Calculated properties

Formula & Symmetry & System & Method & Remark & Result \\
\hline
trigonal C2 K2 Pt1 & P$\bar{3}$m1 & - & PW91+SOC & doubtful & hole effective mass (harmonic mean over directions) 0.476 m0 \\
rhombohedral O3 Sc1 Y1 & R3c & - & PBE & doubtful & hole effective mass (harmonic mean over directions) 3.056 m0 \\
rhombohedral zinc metastannate & R3c & (0001)-plane biaxial strain: -3.6%, cell clamped out of plane & PBE & - & hole effective mass (harmonic mean over directions) 1.763 m0; strain-induced change in total energy 44.78 meV/atom; average of the two in-plane principal stresses (tension taken as positive) -17.90 GPa \\
rhombohedral ordered Ge$_{0.2}$Si$_{0.8}$ & R3m & - & RPBE & - & hole effective mass (harmonic mean over directions) 0.195 m0 \\
hexagonal La2O3 & P-3m1 & +2% uniaxial strain along [1-100] & PBE & doubtful & hole effective mass (harmonic mean over directions) 1.682 m0 \\
YScAl2N4 & Pmm2 & -3% uniaxial strain along [100] & LDA & - & hole effective mass (harmonic mean over directions) 0.423 m0; strain-induced change in total energy 13.91 meV/atom; applied uniaxial stress (σ > 0 for tension) -14.39 GPa \\
In4AlGaSe3S3 & Cm & - & PBE+D3(BJ) & - & hole effective mass (harmonic mean over directions) 0.399 m0 \\
wurtzite MgS & P63mc & - & TPSS & - & hole effective mass (harmonic mean over directions) 0.715 m0 \\